Calculated properties

## interstitial O near the interface of amorphous ZrO2 on amorphous Al2O3, 0.9 Å into the amorphous Al2O3 from interface 1, bonded to 2 Al + 1 Zr at charge +2, bonded to 3 Al at charge -2
r2SCAN results
remark: one site in one model; shallow levels aren't counted; the defect moves or rebonds away from this site; its depth differs with its charge
stable charge with the Fermi level at the VBM of amorphous ZrO2: 2 e
stable charge with the Fermi level at the CBM of amorphous ZrO2: -2 e